Simulation summary

Compound & Space group & Case & Theory & Remark & Result \\
\hline
CsO$_3$Cl & R3m & +0.75% isotropic strain within the (11$\bar{2}$0) plane & PBE0@PBE & - & calculated band gap 7.86 eV \\
SnSiGe2 & Pmm2 & - & DFT (LDA) & - & energy of formation 0.24 eV per atom \\
ordered PbZr$_{0.5}$Ti$_{0.5}$O$_3$ & Amm2 & - & DFT-PBEsol & without LO-TO splitting & top optical phonon 717 cm⁻¹ \\
CrRe$_2$O$_9$ & P4/mmm & - & SCAN & - & density of states within about 0.4 eV of the Fermi level 0.231 states/eV per atom \\